| Formula | Symmetry | System | Functional | Ionization potential [eV] |
|---|---|---|---|---|
| SrPS4(001) | P-1, no. 2 | thickness t = 14.9 Å | r²SCAN+rVV10 | 6.16 |
| Ag3BrI2(010) | Imm2, no. 44 | thickness t = 13.5 Å | DFT (LDA) | 5.99 |